InGaS$_2$ (space group R3m) was studied in PET-MAD-S 1.6+D3(BJ) (machine-learned potential), where its volume equals 23.7 Å³ per atom. Within DFT-PBE, the (11-20) surface of Li$_4$AgCuSb$_2$ (space group R3m) (4.6 Å thick layer) is found to have an ionization energy of 3.24 eV. Cs2ClBr (space group R-3m) was studied in PET-OMAD-S (machine-learned potential), where its shear modulus (Hill average) equals 6.17 GPa, its Young's modulus (Hill average) equals 15.84 GPa, its elastic constant C11 equals 20.28 GPa, its elastic constant C12 equals 7.09 GPa, its elastic constant C13 equals 9.65 GPa and its elastic constant C33 equals 16.48 GPa. Within DFT-PBE, the (100) surface of Zr$_2$Au (space group I4/mmm) (5.0 Å thick layer) is found to have a surface energy of 1.71 J/m². Within DFT-r2SCAN, Sn$_2$TeS (space group P4/mmm) is found to have a volume of 28.6 Å³ per atom. Ba at the K position (14-fold site) in K$_3$Au$_3$Sb$_2$ (space group R-3m) (1/12 substitution) was studied in MACE-MPA-0 (machine-learned potential), where its substitution energy equals -0.79 eV. Within DFT-PBE, the (110) surface of B2 RuAl (space group Pm-3m) (8.4 Å film) (remark: doubtful: it includes the strain energy of another functional's geometry) is found to have a surface energy of 2.16 J/m². AlIn$_2$B$_3$N$_6$ (space group Cm) was studied in DFT-PBEsol, where its density equals 4.848 g/cm³, its mean distance to the nearest neighbour equals 1.620 Å, its lattice constant a equals 6.230 Å, its lattice constant b equals 8.290 Å, its lattice constant c equals 5.117 Å and its β of the conventional cell equals 104.8 °. A neutral Se vacancy (site 2 of 3) in Mg4SSe3 (space group R3m) (32-atom cell) was studied in DFT (LDA), where its mean outward shift of the defect site's first shell of neighbours equals -0.248 Å and its largest shift of a host atom equals 0.325 Å. Within DFT-r2SCAN, In$_3$Ga$_2$As$_5$ (space group Cm) is found to have a lattice constant a of 7.270 Å, a lattice constant b of 4.197 Å and a lattice constant c of 17.35 Å. A neutral O-site vacancy (next to 2 Mg and 4 Zn) in MgZn$_3$O$_4$ (space group Pm-3m) (32-atom simulation cell, with respect to the elemental phases) was studied in DFT-PBEsol, where its formation energy equals 4.79 eV. The (110) surface of 3C-AlN (4.6 Å thick layer) was studied in DFT (LDA), where its electron affinity equals 3.76 eV. In experiments on AlN (wurtzite, P63mc), the electron affinity is 1.9 eV (298 K). Within r2SCAN+D3(BJ), a two-dimensional structure of MgSn$_5$O$_6$ (space group Pmm2) (1 ML) (remark: doubtful) is found to have an electron affinity of 2.64 eV. A sheet of AlVSe2Te2 (space group Pm) (2 layers) was studied in vdW-DF-C09 (remark: doubtful), where its spin polarisation near the Fermi level equals 48.88 %. Within DFT (LDA), the (10-11) surface of As3P (space group R-3m) (16.2 Å film) (remark: doubtful: it includes the strain energy of another functional's geometry) is found to have a surface energy of 0.42 J/m². Within HSEsol, the (110) surface of tetragonal SiS$_2$ (9.7 Å thick layer) is found to have a theoretical band gap of 3.44 eV. The (110) surface of cubic Cs$_3$AlF$_6$ (9.8 Å thick layer) was studied in DFT-PBEsol, where its theoretical smallest direct gap equals 5.064 eV. Within DFT (LDA), S substituting for N (next to 2 Ge and 1 Si) in GeSiN2O (space group P21) (12.5% S) is found to have a theoretical widest gap near the Fermi level of 1.794 eV and a theoretical gap between filled and empty levels of 0.102 eV. Within DFT-r2SCAN, CoNiSi$_2$ (space group P2$_1$) is found to have a formation energy of -0.45 eV per atom. The (11-20) surface of NaYS$_2$ (space group R-3m) (9.8 Å thick layer) was studied in DFT-PBE, where its electron affinity equals 2.84 eV. The (010) surface of NaAgH2F4 (space group C2/m) (8.8 Å film) was studied in DFT (LDA) (remark: doubtful: it includes the strain energy of another functional's geometry), where its surface energy equals 0.30 J/m². Within LDA (VWN), SnGeS4 (space group P2/m) (remark: doubtful) is found to have an electron effective mass of 0.48 electron masses. A neutral N-site vacancy (next to 3 Al and 1 In) in In$_2$GaAl$_3$N$_6$ (space group Cm) (cell size N$_{atoms}$ = 36) was studied in PBE+D3 (remark: doubtful), where its net spin moment of the cell equals 0.240 μB and its largest spin moment on one atom equals 0.016 μB. Y$_3$Sc$_3$FeSbP (space group Pm) was studied in DFT-r2SCAN, where its density of states within about 0.4 eV of the Fermi level equals 0.901 states/eV per atom and its energy of mixing from Y3Sc3FeSb2 and Y3Sc3FeP2 in the Amm2 structure equals 8.877 meV/atom.